Q: What does r2SCAN give for the magnesium iridium silicide MgIr₂Si₂ (space group I4/mmm)?
A: The volume-normalized absorption cross section of a small nanosphere in water (400–700 nm) is 16 μm²/μm³ and the volume-normalized absorption cross section of a small nanosphere in water (700–1350 nm) is 5.6 μm²/μm³.